Calculations on monoclinic ordered Zr0.75Ti0.25Te2 (space group P2/m, #10) with r2SCAN+rVV10 (remark: doubtful: it includes the strain energy of another functional's geometry) yield a formation energy of -0.96 eV/atom.
Calculations on HfTiN2 (space group Pmmn) with r2SCAN+SOC (remark: doubtful: it includes the strain energy of another functional's geometry) yield a formation energy of -1.89 eV/atom.
Calculations on a (10-10) slab of zincite (ZnO) (5.6 Å film) with PBE yield a surface energy of 0.99 J/m2.
Calculations on Ga4AlAs4Sb (space group Cm) with MACE-MPA-0 (machine-learned potential) yield a shear modulus (Hill average) of 29.98 GPa and a Young's modulus (Hill average) of 77.09 GPa.
With PBEsol, we obtain for the (010) surface of Sr2Si (space group Pnma) (10.2 Å film) an ionization potential of 2.67 eV.
With rVV10, we obtain for a two-dimensional crystal of 1T-PtSe2 (1 layer) an electron affinity of 4.55 eV.
With r2SCAN+rVV10, we obtain for TiTa2Al9 (space group C2/m) (remark: doubtful: it includes the strain energy of another functional's geometry) a formation energy of -0.40 eV/atom.
With HSEsol, we obtain for monoclinic ordered Hf0.25Zr0.25Ti0.5O2 (space group C2, #5) a calculated band gap of 4.00 eV.
Calculations on monoclinic bismuth sulfide BiS2(001) (space group C2/m, #12) (22.0 Å film) with PBE0@PBE yield a calculated smallest direct gap of 2.707 eV.
With MACE-MPA-0+D3(BJ) (machine-learned potential), we obtain for monoclinic ordered In0.5Al0.5S0.5Se0.5 (space group Pm, #6) a shear modulus (Hill average) of 18.17 GPa, a Young's modulus (Hill average) of 45.88 GPa, a highest zone-centre vibration of the computed cell of 418.3 cm⁻¹ and a Poisson's ratio (Hill average) of 0.263.
With LDA, we obtain for L21 VCo2Sn(110) (8.4 Å film) a calculated band gap of 0.00 eV.
Calculations on hexagonal Au-Ag compound AuAg3 (space group P63/mmc, #194) with revPBE yield a calculated band gap of 0.00 eV.
Calculations on trigonal magnesium tin nitride MgSnN2(11-20) (space group P3m1, #156) (6.9 Å film) with PBE yield an ionization potential of 5.14 eV.
With rSCAN, we obtain for hcp Zr a density of states within about 0.4 eV of the Fermi level of 0.953 states/eV per atom.
Calculations on SiGe (space group Iba2) with GFN1-xTB (tight binding) yield a density of states within about 0.4 eV of the Fermi level of 0.156 states/eV per atom.
Calculations on a (100) film of TaMoGe2Si2 (about 8 Å thick (on the ordered crystal's own axes), with Pd for the outermost Ge) with PBE yield a density of states within about 0.2 eV of the Fermi level of 0.712 states/eV per atom.
With PBE+D3(BJ), we obtain for a two-dimensional crystal of monoclinic ordered Mg0.5Zn0.5Cl2 (space group C2/m, #12) (1 layer) an ionization potential of 7.92 eV.
With r2SCAN+D4, we obtain for hexagonal ordered AlTe0.5Se0.5 (space group P-6m2, #187) a volume of 28.3 Å³/atom.
Calculations on a neutral V_Mo center in orthorhombic ordered W0.5Mo0.5Si2 (space group Cmmm, #65) (36-atom cell) with rSCAN yield a density of states within about 0.4 eV of the Fermi level of 0.123 states/eV per atom.
With PBEsol, we obtain for orthorhombic palladium nickel germanide PdNiGe2(010) (space group Pmn21, #31) (11.2 Å film) a mean distance to the nearest neighbour of 2.408 Å, a distance between the film's outermost nuclei of 10.13 Å and a shortest distance between two atoms of 2.356 Å.
With HSE06@PBE, we obtain for a (001) film of CaCl2 (about 10 Å thick, with Ba for the outermost Ca) an ionization potential of 6.32 eV.
Calculations on hexagonal ZrSiC2(10-10) (space group P63mc, #186) (8.6 Å film) with PBEsol yield a mean distance to the nearest neighbour of 1.920 Å, a distance between the film's outermost nuclei of 8.292 Å and a shortest distance between two atoms of 1.802 Å.
Calculations on a neutral V_Si center (4-fold site) in orthorhombic ordered Ge1.5Si1.5N4 (space group Imm2, #44) (28-atom cell, from the pure elements) with MACE-MPA-0 (machine-learned potential) yield a formation energy of 7.98 eV.
With PBEsol, we obtain for monoclinic Ti-Nb-Cu compound TiNbCu2(100) (space group P2/m, #10) (4.8 Å film) a mean distance to the nearest neighbour of 2.606 Å, a distance between the film's outermost nuclei of 3.162 Å and a shortest distance between two atoms of 2.595 Å.
Calculations on tetragonal Fe-Co-Ni compound Fe3Co2Ni (space group P4/mmm, #123) with PET-OMat-S (machine-learned potential) (remark: without LO-TO splitting) yield a highest zone-center phonon of 247 cm-1.
Calculations on the (0001) surface of Pt2Bi3Sb (space group R-3) (11.9 Å film) with optB88-vdW yield a density of states within about 0.2 eV of the Fermi level of 0.621 states/eV per atom.
With PBE, we obtain for a neutral H_i center in monoclinic ordered Sn0.2Ge0.8 (space group C2/m, #12) (30-atom cell, Ge-rich) (remark: doubtful: it includes the strain energy of another functional's geometry) a formation energy of 1.54 eV.
Calculations on Sb4SSeTe4 (space group Pm) with PBE+D3(BJ) (remark: doubtful) yield an electron effective mass of 0.18 m_e.
With r2SCAN+rVV10, we obtain for a Mn_Ag center in cubic silver iodide AgI (space group F-43m, #216) (1 in 16) (remark: doubtful: the moment doesn't fit the electron count, so bands are partly filled on this k-mesh) a calculated widest gap near the Fermi level of 1.677 eV and a calculated gap between filled and empty levels of 0.000 eV. Experiment gives undoped AgI (zincblende, F-43m) a band gap of 2.8 eV.
Calculations on rhombohedral ordered Cd0.2Zn0.8S0.8Se0.2(11-20) (space group R3m, #160) (5.9 Å film) with PBE yield an ionization potential of 6.01 eV.
Calculations on a C_N center in baddeleyite-type TaNO (1 in 8) with PBE yield a lattice constant a of 5.022 Å, a lattice constant b of 5.090 Å, a lattice constant c of 5.221 Å, a mean distance from the doped site to its 4 nearest neighbours of 2.155 Å and a change in volume per atom of 0.694 %.
With PBE, we obtain for monoclinic ordered BaSnHf1.5Zr0.5O6 (space group Cm, #8) an energy of mixing from BaSnZr2O6 and BaSnHf2O6 in the Pmm2 structure of 0.210 meV/atom.